DFT results

r2SCAN predicts that Ti2La2Ge2O11 (Cm) has a formation energy from the elements of -2.94 eV per atom.

r2SCAN predicts that Al4ScY (F-43m) has a formation energy from the elements of -0.54 eV per atom.